Mo(110), with half a layer of O in threefold hollows (2×1), bis(ethylcyclopentadienyl)ruthenium adsorbed on a full inhibitor layer of aniline (bound by aniline → C6H6N* + ½ H2; 3.9 per nm²), 1.82 nm² cell by rev-vdW-DF2//r²SCAN+rVV10 (remark: not checked against measurements) → ΔE_ads for the molecularly adsorbed state (negative = stable) -0.60 eV
a-Si3N4 surface bearing 4.3 NH2 groups and 4.3 NH groups per nm², HfCl4 adsorbed on a full inhibitor layer of phenol (bound by phenol → C6H5O* + H*; 1.7 per nm²), less one molecule per cell,, 1.16 nm² supercell by rev-vdW-DF2//r²SCAN+rVV10 (remark: not checked against measurements; one patch of a glass that a learned potential made; the slab has a lower form) → ΔE_ads for the molecularly adsorbed state (negative = stable) -1.77 eV
bare W(110), H2 adsorbed on a full inhibitor layer of diethyl sulfide (bound by Et2S → C2H5S* + C2H5*; 2.7 per nm²), 1.48 nm² cell by optB88-vdW//r²SCAN+rVV10 (remark: r2SCAN+rVV10 missed its lab check on layers' densities and losses; the reference surface relaxed to a lower form) → ΔE_ads for the molecularly adsorbed state (negative = stable) -0.07 eV
bare TiN(100), MoCl5 adsorbed on a full inhibitor layer of butylsilane (bound by SiH3(nBu) → SiC4H11* + ½ H2; 5.6 per nm²), less one molecule per cell,, 1.78 nm² cell by optB88-vdW//r²SCAN+rVV10 (remark: not checked against measurements; the adsorbed precursor is ionized, so this holds only at about one per cell) → ΔE_ads for the molecularly adsorbed state (negative = stable) -1.18 eV
amorphous Al2O3 surface with an OH density of 7.2 nm⁻², H2 adsorbed on a full inhibitor layer of (dimethylamino)dimethyl(octyl)silane (bound by SiMe2(nOct)(NMe2) + H* → SiC10H23* + C2H7N; 2.7 per nm²), 1.11 nm² supercell by ωB97M-V//r²SCAN+rVV10 (remark: r2SCAN+rVV10 missed its lab check on layers' densities and losses; includes a surface proton's move; one patch of a glass that a learned potential made; the slab has a lower form) → ΔE_ads for the molecularly adsorbed state (negative = stable) -0.21 eV
amorphous MoO3 with 4.1 OH/nm² (model of the native oxide on Mo), bis(ethylcyclopentadienyl)ruthenium adsorbed on a full inhibitor layer of aniline (bound by aniline + OH* → C6H6N* + H2O; 2.7 per nm²), 1.46 nm² supercell by r²SCAN+rVV10 (remark: not checked against measurements; one patch of a glass that a learned potential made) → ΔE_ads for the molecularly adsorbed state (negative = stable) -0.94 eV
wurtzite CoO(0001) with 5.7 bridging OH per nm² (a model of native cobalt oxide), trimethoxy(propyl)silane adsorbed, 1.40 nm² supercell by optB88-vdW//r²SCAN+rVV10 (remark: not checked against measurements; includes a rearrangement of the surface; this method nearly closes the oxide's gap) → ΔE_ads for the molecularly adsorbed state (negative = stable) -1.43 eV
amorphous HfO2 surface with an OH density of 6.7 nm⁻², HfCl4 adsorbed on a full inhibitor layer of benzoic acid (bound by PhCOOH + OH* → C7H5O2* + H2O; 5.0 per nm²), 1.19 nm² supercell by optB88-vdW//r²SCAN+rVV10 (remark: not checked against measurements; one patch of a glass that a learned potential made) → ΔE_ads for the molecularly adsorbed state (negative = stable) -0.57 eV